Calculated properties

Calculations on a (101̄0) slab of RhIn₂ in P6̄2m, #189 (12.8 Å thick) with PET-OMAD-S (machine-learned potential) yield a surface energy per unit area of 1.04 J/m². Calculations on the (110) surface of Ta2Ru3IrAl2 in P4mm (8.7 Å film) with DFT-HSE06 (remark: doubtful: it includes the strain energy of another functional's geometry) yield a surface energy per unit area of 2.28 J/m². Calculations on the (001) surface of Tl2ReCl2Br4 in C2/m (5.9 Å film) with DFT-r2SCAN (remark: not the ground state) yield a surface energy per unit area of 0.07 J/m². Calculations on a (100) slab of TiCoPtGa in I4̄m2, #119 (9.6 Å thick) with DFT (LDA) (remark: doubtful: it includes the strain energy of another functional's geometry) yield a surface energy per unit area of 2.54 J/m². Calculations on the (101) surface of Ru2Co3Al5 in P4/mmm (11.3 Å film) with HSEsol (remark: doubtful: it includes the strain energy of another functional's geometry) yield a surface energy per unit area of 3.11 J/m². Calculations on a (112̄0) slab of InAu₂Sb in P6̄m2, #187 (6.5 Å thick) with DFT-HSE06 (remark: doubtful: it includes the strain energy of another functional's geometry) yield a surface energy per unit area of 0.66 J/m². Calculations on a (110) slab of ordered Mg₀.₅Hg₀.₅Te in I4̄2d, #122 (11.4 Å thick) with PET-OMAD-S (machine-learned potential) yield a surface energy per unit area of 0.24 J/m². With optB86b-vdW, we obtain for a (100) slab of TaMoSi in Pnma, #62 (10.2 Å thick) (remark: doubtful: it includes the strain energy of another functional's geometry) a surface energy per unit area of 3.32 J/m². Calculations on a (010) slab of GaAlTe₃ in Cc, #9 (18.9 Å thick) with LAK (remark: doubtful: it includes the strain energy of another functional's geometry) yield a surface energy per unit area of 0.38 J/m². With DFT-HSE06, we obtain for a (001) slab of Hf₃NiGe₂ in Pnma, #62 (10.2 Å thick) (remark: doubtful: it includes the strain energy of another functional's geometry) a surface energy per unit area of 1.96 J/m². Calculations on a (100) slab of ordered FrBr₀.₈I₀.₂ in Immm, #71 (7.9 Å thick) with HSEsol (remark: doubtful: it includes the strain energy of another functional's geometry) yield a surface energy per unit area of 0.17 J/m². With DFT-HSE06, we obtain for a (100) slab of Na₄TlI₅ in Immm, #71 (9.1 Å thick) a surface energy per unit area of 0.17 J/m². With DFT-PBEsol, we obtain for a (110) slab of Pt₄Ni in I4/m, #87 (12.9 Å thick) a surface energy per unit area of 2.50 J/m². With HISS, we obtain for a (110) slab of VPd in Pnma, #62 (7.9 Å thick) (remark: doubtful: it includes the strain energy of another functional's geometry) a surface energy per unit area of 1.72 J/m². With PET-OMAD-S (machine-learned potential), we obtain for a (100) slab of CaLa₂Pd in Pnma, #62 (11.1 Å thick) a surface energy per unit area of 0.61 J/m². With r²SCAN+SOC, we obtain for a (100) slab of TaSiP in P4/nmm, #129 (10.2 Å thick) a surface energy per unit area of 2.11 J/m². Calculations on the (110) surface of Ag2Cu7 in Immm (8.4 Å film) with DFT (LDA) (remark: doubtful: it includes the strain energy of another functional's geometry) yield a surface energy per unit area of 1.55 J/m². Calculations on the (010) surface of BaInTaO5 in C2/c (9.7 Å film) with DFT-HSE06 yield a surface energy per unit area of 1.99 J/m². Calculations on a (010) slab of ordered Mg₀.₅Cd₀.₅S₀.₅Se₀.₅ in Cm, #8 (8.3 Å thick) with DFT-HSE06 yield a surface energy per unit area of 0.39 J/m². Calculations on a (100) slab of RhGaO₄ in I4₁md, #109 (9.5 Å thick) with DFT-HSE06 (remark: doubtful: it includes the strain energy of another functional's geometry) yield a surface energy per unit area of 1.18 J/m². With HISS, we obtain for a (010) slab of AgTeSe₄ in P2/c, #13 (7.9 Å thick) (remark: doubtful: it includes the strain energy of another functional's geometry) a surface energy per unit area of 0.42 J/m². Calculations on a (101) slab of Ti₂Ge in I4/mcm, #140 (15.6 Å thick) with DFT-PBEsol yield a surface energy per unit area of 2.06 J/m². Calculations on a (001) slab of ordered Ta₀.₈Nb₀.₂C in I4/m, #87 (6.7 Å thick) with DFT-PBEsol yield a surface energy per unit area of 1.79 J/m². Calculations on a (110) slab of Ta₃Ru₄Al in P4/mmm, #123 (4.3 Å thick) with DFT-PBEsol yield a surface energy per unit area of 2.48 J/m². Calculations on the (110) surface of FeCo4 in I4/m (13.2 Å film) with DFT-HSE06 (remark: doubtful: it includes the strain energy of another functional's geometry) yield a surface energy per unit area of 2.28 J/m². With SevenNet-0 (machine-learned potential), we obtain for a (112̄0) slab of LaTlSSe in R3m, #160 (4.3 Å thick) a surface energy per unit area of 0.41 J/m². Calculations on a (101̄0) slab of YbMgSn in P6̄2m, #189 (13.0 Å thick) with DFT-r2SCAN yield a surface energy per unit area of 1.04 J/m². With DFT-r2SCAN, we obtain for a (110) slab of Zr₅Mo in P4/mmm, #123 (7.0 Å thick) a surface energy per unit area of 1.62 J/m². Calculations on a (100) slab of Nb₂CoSi₂ in C2/m, #12 (8.4 Å thick) with r²SCAN+rVV10 yield a surface energy per unit area of 2.91 J/m². With DFT-HSE06, we obtain for a (100) slab of Au₄In in I4/m, #87 (6.6 Å thick) (remark: doubtful: it includes the strain energy of another functional's geometry) a surface energy per unit area of 0.89 J/m². With MACE-MPA-0 (machine-learned potential), we obtain for a (110) slab of PtNi₂CuAl₄ in P4mm, #99 (10.3 Å thick) a surface energy per unit area of 1.22 J/m². With DFT-HSE06, we obtain for a (100) slab of Nb₃Rh₇ in C2/m, #12 (6.9 Å thick) (remark: doubtful: it includes the strain energy of another functional's geometry) a surface energy per unit area of 2.53 J/m².